orthorhombic RhYC2 in Amm2 by OFR2 -> DOS within ~0.2 eV of EF 0.202 states/eV per atom
tetragonal CuNiTiSi2 in I-4m2 by BLYP -> DOS within ~0.2 eV of EF 0.424 states/eV per atom
tetragonal Au2Ti in I4/mmm by DFT-LDA -> DOS within ~0.2 eV of EF 0.703 states/eV per atom, mean Fermi velocity ⟨vF⟩ 1.617 10⁵ m/s, largest on-site spin moment 0.000 Bohr magnetons
ScNb2Mn3 in P4/mmm, at 4 GPa by r2SCAN+SOC (remark: doubtful: the cells may be in different spin or electronic states, so their differences needn't come from the stated change) -> DOS within ~0.2 eV of EF 0.936 states/eV per atom, largest on-site spin moment 3.172 Bohr magnetons, largest magnitude of the atomic orbital moment μL 0.018 Bohr magnetons
tetragonal NiMoZrHf in P4mm by HSE06 hybrid DFT -> DOS within ~0.2 eV of EF 0.626 states/eV per atom, mean Fermi velocity ⟨vF⟩ 4.207 10⁵ m/s
tetragonal ZrHfGe in P4/nmm by DFT (PBEsol) -> DOS within ~0.2 eV of EF 0.614 states/eV per atom, shear modulus (VRH average) 60.19 GPa, Young's modulus (Voigt–Reuss–Hill average) 156.2 GPa, C11 168.6 GPa, C12 123.3 GPa, C13 74.69 GPa
TiS in P63/mmc by vdW-DF3-opt1 (remark: doubtful: the average over energy may be far from the value at the Fermi level itself, and can even change the other way) -> DOS within ~0.2 eV of EF 0.589 states/eV per atom
SrCaPt2Ge6 in Amm2 by PBEsol+U -> DOS within ~0.2 eV of EF 0.308 states/eV per atom
tetragonal SnNi3 in I4/mmm, (110) plane strained biaxially by -2% by WC -> DOS within ~0.2 eV of EF 0.640 states/eV per atom, mean Fermi velocity ⟨vF⟩ 4.083 10⁵ m/s
orthorhombic Zn2YGe in Amm2 by DFT-LDA -> DOS within ~0.2 eV of EF 0.350 states/eV per atom
orthorhombic WTi in Pmm2 by SCAN (remark: doubtful: the average over energy may be far from the value at the Fermi level itself, and can even change the other way) -> DOS within ~0.2 eV of EF 0.788 states/eV per atom
Ca2Rh3In in R-3m by rVV10 -> DOS within ~0.2 eV of EF 0.721 states/eV per atom
cubic Zn5Sr in F-43m by WC -> DOS within ~0.2 eV of EF 0.366 states/eV per atom
tetragonal Zn3Zr2Ti in P4/mmm by SOGGA -> DOS within ~0.2 eV of EF 0.318 states/eV per atom
rhombohedral Y2N in R-3m, using the In2N cell parameters by DFT (PBEsol) -> DOS within ~0.2 eV of EF 0.989 states/eV per atom
rhombohedral CaLa in R-3m by r2SCAN+D3(BJ) -> DOS within ~0.2 eV of EF 1.731 states/eV per atom, mean Fermi velocity ⟨vF⟩ 2.824 10⁵ m/s